Crystal  Case  Functional  Remark  Reverse barrier (from the adsorbed products) [eV]
otherwise clean GaAs(001)-c(4×4)β  reaction C2H5* → H* + C2H4(g) (β-hydride elimination; the group's β H atom goes to a surface As atom that is bonded to its site) at the two atoms of one dimer (As-C2H5 and bare As), the dimer is the middle one of its block, 1.28 nm² cell  HSE06-D3(BJ)//r2SCAN+rVV10  not checked against measurements; a higher saddle may lie on the way; a lower path may exist; other bonds change too; the saddle covers only part of the step  0.42